DFT results

Within r2SCAN+rVV10, a t-ZrO<sub>2</sub> (101) slab in vacuum (P42/nmc, 6 cation layers) (indexed on a 3.6 × 3.6 × 5.2 Å cell, bare, doped with 2 Gd for Zr and 1 O vacancy per 45 Å² cell, dopants in the middle layers) (remark: not checked against measurements; the doped film is only metastable) is found to have a solution energy relative to bixbyite Gd<sub>2</sub>O<sub>3</sub> and monoclinic ZrO<sub>2</sub> of -0.156 eV per Gd and an absolute value of the change in the vacuum potential jump on dopant incorporation of 0.05 eV.
a free-standing (001) slab of monoclinic (P21/c) HfO<sub>2</sub> with 6 cation layers (2×1 cell, bare, doped with 2 Gd for Hf and 1 O vacancy per 53 Å² cell, dopants in the middle layers) was studied in r2SCAN+rVV10 (remark: not checked against measurements; the doped film is only metastable), where its solution energy relative to bixbyite Gd<sub>2</sub>O<sub>3</sub> and monoclinic HfO<sub>2</sub> equals 0.831 eV per Gd and its absolute value of the change in the vacuum potential jump on dopant incorporation equals 0.52 eV.